Computed values

Task: estimate the TASK result for K₂Na₂GeO₄ [C2/m].
Answer: electron effective mass 0.50 m_0

Q: What does r²SCAN give for BaTiN₂ [P4/nmm] (remark: doubtful)?
A: The electron effective mass is 0.31 m_0.

Task: estimate the GGA-PBEsol result for Cu₂MnZrTe₄ [Fmm2].
Answer: electron effective mass 0.49 m_0

Q: What does GGA-PBEsol give for TlInTeS₄ [I4̄]?
A: The electron effective mass is 0.35 m_0.

Task: estimate the r2SCAN+rVV10 result for Zn₄Se₂STe [Pm].
Answer: electron effective mass 0.31 m_0

Q: What does HSE06+D3(BJ) give for IrTeBr [P3m1]?
A: The electron effective mass is 0.68 m_0.

Q: What does GGA-PBEsol give for HgInI [F4̄3m]?
A: The electron effective mass is 0.28 m_0.

Task: estimate the GGA-PBEsol result for Mg₂HgZnTe₄ [I4̄2m].
Answer: electron effective mass 0.10 m_0

Task: estimate the SCAN+rVV10 result for Li₂Ba₂BiAs [P6̄m2] (remark: doubtful).
Answer: electron effective mass 0.37 m_0

Task: estimate the LDA result for LaSO₃Cl [P2₁/m] (remark: doubtful).
Answer: electron effective mass 1.31 m_0

Q: What does GGA-PBEsol give for Ba₃In₂O₅Se [P4/mmm]?
A: The electron effective mass is 0.17 m_0.

Q: What does HSE give for MgZn₄O₅ [I4̄m2]?
A: The electron effective mass is 0.27 m_0.

Task: estimate the LDA result for SbScSe₂Te [Cm].
Answer: electron effective mass 0.61 m_0

Q: What does LDA give for ScAl₂F₉ [P3̄m1] (remark: doubtful)?
A: The electron effective mass is 3.65 m_0.

Q: What does GGA-PBEsol give for Ga₂SeTeS [Cc]?
A: The electron effective mass is 0.14 m_0.

Q: What does mBJ give for Sc₂SSe₂ [Immm]?
A: The electron effective mass is 0.57 m_0.